Within r2SCAN ΔSCF on r2SCAN+rVV10 geometries, an O atom (in HO2; bonded to O, and to Si of the surface) of reacted O2 (turned into HO2 (with H from the slab, on Si)) on β-Si3N4(0001) with 6.0 Si-H and 6.0 NH per nm² (adsorbed at an areal density of 0.67/nm²) (remark: not checked against measurements; other products may be lower; less sure, as electrons probably drifted into a level that the hole pulls down) is found to have an oxygen 1s core-electron binding energy shift (ΔCEBE) from O bonded to 2 H in gaseous H2O of -2.70 eV and a screening contribution to the O 1s binding energy shift with respect to O bound to 2 H atoms in gaseous H2O of -3.30 eV. Within LAK ΔSCF on r2SCAN geometries, an O atom (neighbours Ga at 1.87 Å (which has 4 O), Zn at 1.90 Å (3 O), Zn at 1.97 Å (4 O), Zn at 2.15 Å (4 O); 2.75 Å from the defect) at an O vacancy (charge +2; the missing O was bonded to 4 Zn; nearest metals Zn at 2.3 Å, Zn at 2.5 Å, Zn at 2.7 Å, Zn at 2.7 Å and Ga at 3.3 Å) in a-Ga-Zn-O (cation ratio Ga:Zn = 1:1) (remark: not checked against measurements; a learned potential made the glass; without the cell's charged background, about 0.2 eV higher per unit of positive charge) is found to have an O 1s BE shift vs. mean O BE of the defect-free film of 0.61 eV.